First-principles data

Calculations on Nb3Al2 [P4/mbm] (at 10 GPa) with MS2 yield a density of states within about 0.2 eV of the Fermi level of 0.373 states/eV per atom.
Calculations on AlGaWO6 [P-31c] with r2SCAN meta-GGA yield a theoretical smallest direct gap of 3.063 eV.